According to r2SCAN meta-GGA, Rh_Al in sapphire (Al2O3) (neutral charge state) has an on-site IFC of Rh (softest axis) of 39.6 eV/Å², a middle eigenvalue of the on-site force-constant matrix of Rh of 42.4 eV/Å² and a Rh self-force constant along the stiffest principal axis of 42.4 eV/Å². At the r2SCAN-D4//ωB97X-D3(BJ) level, the gas-phase dissociative electron attachment e⁻ + TeCl(OMe) → Te(OMe) + Cl⁻ (remark: not checked against measurements) shows a thermodynamic threshold (T = 0 K) of -0.81 eV. According to rev-vdW-DF2//PBE0-D3(BJ), the gas-phase reaction Al(dmap)(CH3)2 → Al(CH3N(CH2)CH2CH(CH3)O)(CH3) + CH4 (dmap: 1-dimethylamino-2-propoxide) (remark: the same calculation in ωB97M-V missed its lab check on main-group barriers) has a ΔH‡(298 K), single step of 216.4 kJ/mol. According to DD-r2SCAN, a V_O-Al_Zn pair in ZnGaInO4 in No. 10 (cations ordered, O site, first shell of 3 In + 1 Zn with mean distance 2.12 Å, m_tot = 1 μB at q = +2 and 0 μB at q = +1, metastable (not lowest-energy) state at q = +1) (remark: one charge is never the lowest (negative U); the pair isn't bound at some charges; such values missed their lab check) has a classical (Franck-Condon) emission energy for radiative electron capture at charge +2 of 0.17 eV, a vertical defect-to-conduction-band transition energy, initial charge +1 of 1.97 eV, a photon energy of vertical emission on hole capture at charge +1, if radiative of 2.11 eV and an E_opt (vertical), hole photoionization to the valence band from charge +2 of 3.91 eV. At the r2SCAN+rVV10 level, the reaction [CH3O3S]* + HfCl4 → Cl* + [CH3O3S]HfCl3 at a full inhibitor layer of methanesulfonic acid (bound by MeSO3H + OH* → CH3SO3* + H2O; 3.4 per nm²), less one molecule per cell, on amorphous SiO2 with 4.1 OH/nm² (1.45 nm² supercell) (remark: not checked against measurements; one patch of a glass that a learned potential made; the slab has a lower form) shows a reaction energy from the separated reactants to the adsorbed products of -0.79 eV. At the CCSD(T)//ωB97X-D3(BJ) level, the gas-phase dissociative electron attachment e⁻ + SiMe2(OEt) → SiMe2 + OEt⁻ (remark: not checked against measurements) shows a thermodynamic threshold (T = 0 K) of 2.12 eV. According to transition-state theory on r2SCAN+rVV10, the reaction C3H9OSi* + H2O → C3H10OSi + OH* at a full inhibitor layer of methoxytrimethylsilane (bound by SiMe3(OMe) + H* → SiC3H9* + CH4O; 2.5 per nm²) on amorphous HfO2 with 6.7 OH/nm² (cell footprint 1.19 nm², gas pressure set to 10 Pa) (remark: this method missed its lab check on layers' densities and losses; one patch of a glass that a learned potential made) has a log₁₀ of the net reaction rate per surface site (s⁻¹) at 150 °C, side reactions ignored of -0.2, a log₁₀ of the net reaction rate per surface site (s⁻¹) at 250 °C, side reactions ignored of 0.0, a log₁₀ of the net reaction rate per surface site (s⁻¹) at 350 °C, side reactions ignored of 0.0 and a log₁₀ of the net reaction rate per surface site (s⁻¹) at 450 °C, side reactions ignored of 0.1. According to transition-state theory on r2SCAN+rVV10, the reaction MoCl5 → MoCl4* + Cl* (dissociative adsorption) on bare Al(111) (1.10 nm² cell) (remark: this method missed its lab check on barriers) has a log10[k(100 °C)/s⁻¹], starting from the adsorbed state of 10.3, a log10[k(200 °C)/s⁻¹], starting from the adsorbed state of 10.9, a log10[k(300 °C)/s⁻¹], starting from the adsorbed state of 11.2 and a log10[k(400 °C)/s⁻¹], starting from the adsorbed state of 11.4. At the r2SCAN meta-GGA level, C on O's site next to Sn on Ga's site in β-Ga2O3 in C2/m (charge +1, at a 3-fold site of O and a 6-fold site of Ga, Cs symmetry) shows a length of the defect's C-O bond of 1.579 Å and a total magnetic moment (spin contribution) of 0 Bohr magnetons. According to scalar-relativistic MP2, an isolated pair of neutral Pd and Ba atoms (lowest electronic state found, head-on collision, by centre-of-mass energy) (remark: not checked against measurements; less sure, as one determinant describes the pair poorly) has a minimum approach distance at an energy of 1000 eV of 0.725 Å. According to r2SCAN+rVV10, a wurtzite Al0.67Sc0.33N(0001) film sandwiched between two Rh(111) electrodes under short-circuit boundary conditions (thickness 8 cation layers, zigzag-chain ordering of the minority cation, fcc-Rh strained to the film's in-plane lattice, single domain, abrupt interfaces, P pointing from the first layer to the last) (remark: not checked against measurements) has an average cation charge from Bader analysis in cation layer 7 of 2.22 e and an average cation charge from Bader analysis in cation layer 8 of 2.15 e. At the ωB97M(2) with measured sublimation enthalpies and rev-vdW-DF2's formation energy of the solid level, the reaction Cu(hfac)(vtms)(g) + 3/2 [AlI3]2(g) + 7/2 H2(g) → CuAl2(s) + Al(hfac)I2(g) + vtms(g) + 7 HI(g) (hfac: hexafluoroacetylacetonate, vtms: vinyltrimethylsilane, SiC5H12) (remark: the same calculation in ωB97M-V missed its lab check) shows a 298 K reaction enthalpy of 6.17 eV.